formula & space group & system & method & remark & result \\
\hline
single interstitial Li atom in a-TiSi & - & initial guess: largest voids, structure relaxed, mean across sites & r2SCAN & a learned potential made the glass & net Bader charge on Li in the relaxed resting position 0.81 e; atoms-in-molecules (AIM) volume of Li at its stable site 2.9 Å^3; magnetic moment of Li at its equilibrium site 0 μ_B; nearest-neighbour distance from Li at its equilibrium position 2.30 Å \\
diamond (carbon) & - & B-vacancy complex (B_{C}–V_{C}), total magnetic moment 2 μB for q = -1 and 1 μB for q = -2 & HSE06 & the pair isn't bound at some charges; such energies were too low in their lab check & vertical photoluminescence energy for electron capture at charge -1 0.82 eV; vertical absorption energy for exciting an electron from the defect at charge -2 to the conduction band 1.18 eV; vertical emission energy for radiative capture of a hole by the defect in charge state -2 4.12 eV; optical ionization energy (vertical) for hole detrapping from charge -1 4.47 eV \\
complex of one oxygen vacancy and 2 fluorine atoms near the m-HfO2(001)/a-SiO2 interface & - & 2.5 Å inside the m-HfO2 layer, measured from interface 1 & HSE06 & one site in one model; this method missed its lab check & 17O isotropic hyperfine interaction at the main spin-bearing atom, charge state +1 -47.4 MHz \\
orthorhombic dinickel silicide & Pnma, No. 62 & interstitial Ag diffusion, short axis b, intermediate axis a, long axis c & PBEsol on r2SCAN geometries & not checked against measurements; the whole cell distorts, so it may depend on the cell's size & migration energy along [010] 1.39 eV; Em in the (100) plane 1.61 eV; migration energy for three-dimensional diffusion 1.67 eV; formation energy of the highest transition state for Ag migration, referenced to bulk Ag 6.16 eV \\